Calculated properties

ScTi2N3 (P-3m1), on the lattice of ScHf2N3 by AM05 => density of states within about 0.2 eV of the Fermi level 0.386 states/eV per atom
ordered MoSe₀.₂₅Te₁.₇₅ (P3m1, #156), -1.2% biaxial strain in the (0001) plane by r2SCAN+rVV10 (remark: doubtful: two programs disagree under rev-vdW-DF2) => electron effective mass 0.80 m_e
Pb₂Sn₄Se₅Te (P3m1, #156) by v2-sregTM => theoretical band gap 0.2 eV
NiAg₂CuO₄ (P2/m, #10), +0.5% biaxial strain in the (001) plane by GGA-PBEsol => magnetic moment 0.1 μB/atom
V₂Sn₃Se₁₀ (P3̄m1, #164) by PBEsol+SOC => density of states within about 0.4 eV of the Fermi level 0.440 states/eV per atom, largest spin moment on one atom 1.361 μB, largest orbital moment on one atom, in size 0.027 μB
C₆Cl₂P₂S₄ (P2₁/c, #14) by HSE06+D3(BJ) => theoretical band gap 0.5 eV
Y₄FeRuCo₂ (Pm, #6), +0.75% biaxial strain in the (010) plane by HSE (remark: doubtful: the cell isn't fully relaxed) => theoretical band gap 0.0 eV
LuMn₂Sn₂ (I4/mmm, #139) by MACE-MPA-0 (machine-learned potential) (remark: not the ground state) => formation energy -0.1 eV/atom
HfZrTa4Mo2C6 (Pm), -1.5% biaxial strain in the (010) plane by GGA-PBEsol => theoretical band gap 0.0 eV
BiVCl₆ (R3̄, #148), +2% uniaxial strain along [0001], other dimensions held by HSEsol => magnetic moment 0.2 μB/atom
C6H7IO3 (P1) by TPSSh => theoretical band gap 5.0 eV
ZrTi₂PdSi₄ (Pm, #6), +1.6% biaxial strain in the (010) plane by r²SCAN => volume 16 Å³/atom
CoPt₃Fe₄ (C2/m, #12) by HSEsol => theoretical band gap 0.0 eV
SiHBr₃ (P6₃, #173), at 8 GPa by r2SCAN+D3(BJ) => lowest optical phonon at the zone centre (negative if imaginary) 73.11 cm⁻¹
RuNi₃Cu₄ (P4̄m2, #115) by DFT-LDA (remark: doubtful) => bulk modulus 231 GPa
Al₂InGa₅As₇Sb (Pm, #6), +0.5% uniaxial strain along [001] by r²SCAN => volume 24 Å³/atom